{"compound": "As2TeSe2", "space_group": "R3m", "system": "electrons in the conduction band", "method": "HSE06 + spin-orbit coupling", "Seebeck coefficient (1e+18 cm⁻³ doping, 300 K) [μV/K]": -323, "Seebeck coefficient (1e+19 cm⁻³ doping, 300 K) [μV/K]": -167, "Seebeck coefficient (1e+20 cm⁻³ doping, 300 K) [μV/K]": -90, "Seebeck coefficient (1e+21 cm⁻³ doping, 300 K) [μV/K]": -52}
{"compound": "Sr2ScGaO5", "space_group": "Ima2", "system": "holes", "method": "r2SCAN + spin-orbit coupling", "Seebeck coefficient (1e+18 cm⁻³ doping, 300 K) [μV/K]": 575, "Seebeck coefficient (1e+19 cm⁻³ doping, 300 K) [μV/K]": 377, "Seebeck coefficient (1e+20 cm⁻³ doping, 300 K) [μV/K]": 186, "Seebeck coefficient (1e+21 cm⁻³ doping, 300 K) [μV/K]": 64}
{"compound": "NaBa3TaO6", "space_group": "R-3c", "system": "electrons", "method": "HSE06 + spin-orbit coupling", "Seebeck coefficient (1e+18 cm⁻³ doping, 300 K) [μV/K]": -593, "Seebeck coefficient (1e+19 cm⁻³ doping, 300 K) [μV/K]": -396, "Seebeck coefficient (1e+20 cm⁻³ doping, 300 K) [μV/K]": -206, "Seebeck coefficient (1e+21 cm⁻³ doping, 300 K) [μV/K]": -63}
{"compound": "Ba2PdH4", "space_group": "Pnma", "system": "electrons", "method": "r2SCAN + spin-orbit coupling", "Seebeck coefficient (1e+18 cm⁻³ doping, 300 K) [μV/K]": -623, "Seebeck coefficient (1e+19 cm⁻³ doping, 300 K) [μV/K]": -427, "Seebeck coefficient (1e+20 cm⁻³ doping, 300 K) [μV/K]": -240, "Seebeck coefficient (1e+21 cm⁻³ doping, 300 K) [μV/K]": -88}